According to optB88-vdW//rev-vdW-DF2, the reaction cyclo[C(CH2CH3)CH2CH2CHCH]* → EtCpH* + H* on Ru(10-11) (EtCpH: 1-ethylcyclopentadiene) (remark: the same calculation in rev-vdW-DF2 missed its lab check) has an activation barrier relative to the adsorbed reactant of 0.14 eV. According to RPBE//rev-vdW-DF2, the reaction NH2* → NH* + H* on Mo(111) has an activation barrier relative to the adsorbed reactant of 1.14 eV.